Computed values

[CCSD(T)//ωB97X-D3(BJ)] RhFCl⁻ formation by electron attachment to gas-phase RhF₂Cl with loss of a neutral fluorine atom (remark: not checked against measurements): thermochemical threshold energy at 0 K = -0.11 eV
[CCSD(T)//ωB97X-D3(BJ)] ionizing electron–BH₂(CO) collision in the gas phase that yields the BH₂ cation, a neutral CO fragment and 2 free electrons (remark: not checked against measurements): thermochemical threshold energy at 0 K = 10.30 eV
[ωB97M-V//ωB97X-D3(BJ)] gas-phase ion-pair formation e⁻ + SiF4(py) → SiF4⁻ + pyridine⁺ + e⁻, py: pyridine (remark: not checked against measurements): thermochemical threshold energy at 0 K = 9.88 eV
[r²SCAN-D4//ωB97X-D3(BJ)] gas-phase DI channel e⁻ + GeH₂(CF₃) → 2e⁻ + GeH(CF₃)⁺ + H (remark: not checked against measurements): thermochemical threshold energy at 0 K = 11.72 eV
[PBE0-D3(BJ)//ωB97X-D3(BJ)] the gas-phase dissociative electron attachment e⁻ + AlH2(AsH3) → AlH(AsH3) + H⁻ (remark: not checked against measurements): thermochemical threshold energy at 0 K = 1.77 eV
[B2GP-PLYP-D3(BJ)//ωB97X-D3(BJ)] dissociative ionization of gaseous CH₂=CHCN to CH₂CCN⁺ + H + 2e⁻ by electron impact, parent molecule: acrylonitrile (remark: this method's mean absolute error is over its lab check's limit): thermochemical threshold energy at 0 K = 13.67 eV
[PBE0-D3(BJ)//ωB97X-D3(BJ)] dissociative (e,2e) ionization of gas-phase AlCl(NH₃) to NH₃⁺ and neutral AlCl (remark: not checked against measurements): thermochemical threshold energy at 0 K = 10.52 eV
[CCSD(T)//ωB97X-D3(BJ)] gas-phase dissociative electron attachment e⁻ + SiMe3(vinyl) → SiMe3⁻ + C2H3 (remark: not checked against measurements): thermochemical threshold energy at 0 K = 3.39 eV
[B2GP-PLYP-D3(BJ)//ωB97X-D3(BJ)] the gas-phase dissociative ionization e⁻ + n-C3F7I → CF3CFCF2I⁺ (rearranged) + F + 2 e⁻, parent molecule: heptafluoro-1-iodopropane (remark: this method's mean absolute error is over its lab check's limit): thermochemical threshold energy at 0 K = 13.15 eV
[B2GP-PLYP-D3(BJ)//ωB97X-D3(BJ)] dissociative electron attachment to gas-phase SnHBr₂ yielding H⁻ and SnBr₂ (remark: not checked against measurements): thermochemical threshold energy at 0 K = 0.44 eV
[ωB97M-V//ωB97X-D3(BJ)] gas-phase dissociative ionization e⁻ + MgH(vinyl) → Mg(vinyl) + H⁺ + 2 e⁻ (remark: not checked against measurements): thermochemical threshold energy at 0 K = 16.52 eV
[CCSD(T)//ωB97X-D3(BJ)] process e⁻ + Sr(O₂CH)₂ → Sr(O₂CH)⁻ + O₂CH (DEA, gas phase) (remark: not checked against measurements): thermochemical threshold energy at 0 K = 4.84 eV
[B2GP-PLYP-D3(BJ)//ωB97X-D3(BJ)] electron-induced dipolar dissociation of gaseous C₃H₆ into C₂H₃⁺ and CH₃⁻, parent molecule: propene (remark: not checked against measurements): thermochemical threshold energy at 0 K = 12.86 eV
[B2GP-PLYP-D3(BJ)//ωB97X-D3(BJ)] gas-phase dissociative ionization e⁻ + tmeda → (CH3)2NCHCH2N(CH3)2⁺ + H + 2 e⁻, parent molecule: tetramethylethylenediamine (remark: this method's mean absolute error is over its lab check's limit): thermochemical threshold energy at 0 K = 8.76 eV
[CCSD(T)//ωB97X-D3(BJ)] dissociative electron attachment to gas-phase CF₃SH yielding F⁻ and CF₂SH, parent molecule: trifluoromethanethiol (remark: not checked against measurements): thermochemical threshold energy at 0 K = 1.84 eV
[PBE0-D3(BJ)//ωB97X-D3(BJ)] the gas-phase dissociative ionization e⁻ + Ir(CO)2(NO) → Ir(CO)2 + NO⁺ + 2 e⁻ (remark: not checked against measurements): thermochemical threshold energy at 0 K = 11.75 eV